DFT results

Calculations on BaAu2 [P6/mmm] with PBEsol with the coupling to phonons yield a Sommerfeld coefficient γ of 2.75 mJ/(mol K²). Calculations on SrGaGe [P3m1] with r2SCAN meta-GGA yield a volume of 25.0 Å³/atom. With DFT (PBEsol), we obtain for LiRh2Sn [Fm-3m] a phonon-limited resistivity at 300 K along the best direction of 3.94 μΩ cm, a ratio of the highest to the lowest resistivity by direction of 1.00, a phonon-limited resistivity at 77 K by Ziman's formula of 0.63 μΩ cm, a rise of the phonon-limited resistivity with temperature at 300 K of 0.368 % per K, a Drude lifetime of the electrons at 300 K of 38.3 fs and a plasma energy in PBEsol of 5.69 eV. With r2SCAN meta-GGA, we obtain for KBH4 [R3m] a density of 1.08 g/cm³, an energy above competing phases of 20 meV/atom and a cohesive energy of 3.17 eV/atom. When KBH4 (Fm-3m) is measured, the density is 1.178 g/cm³.